Calculated properties

formula & space group & case & method & remark & result \\
\hline
diamond cubic Si & Fd-3m & Au on Si's site, in its lowest form at each charge & HSE06 & the spin is unsure & relaxation volume of the defect with charge 0 2.5 Å³; lower bound over defect orientations of the formation energy change per unit tensile biaxial strain in the (001) plane, defect charge 0 -140 meV/%; biaxial strain coefficient of the defect formation energy ((001) plane, tensile positive), highest value over all orientations, charge state 0 41 meV/%; dE_f/dε for uniaxial stress ∥ [110] (ε > 0 in tension, q = 0, min. over orientations) -110 meV/%; rate of change of the formation energy with uniaxial-stress tensile strain along [110], q = 0, highest value over orientations 19 meV/% \\
4H-SiC & - & Pd$_{\mathrm{Si}}$ center, in its lowest form at each charge & HSE06 & not checked against measurements & relaxation volume ΔV$_{rel}$ of the +1 charge state, Fermi energy at the valence band edge 5.4 Å³; charge-state +1 relaxation volume, Fermi level pinned to the conduction band edge 5.8 Å³; formation energy shift per percent of tensile biaxial (001) strain, q = +1, at E$_{F}$ = E$_{V}$ -101 meV/%; formation energy strain slope, uniaxial tension ∥ [100], q = +1, E$_{F}$ − E$_{VBM}$ = 0 -40 meV/% \\
baddeleyite-type HfO$_{2}$ & - & F$_{\mathrm{O}}$-F$_{\mathrm{O}}$ pair, in its lowest form at each charge & r2SCAN & not checked against measurements & relaxation volume of the defect with charge 0 -3.1 Å³; dE_f/dε for biaxial strain in the (001) plane, tension positive, q = 0 48 meV/%; dE_f/dε (uniaxial stress ∥ [100], tensile ε > 0, q = 0) 79 meV/% \\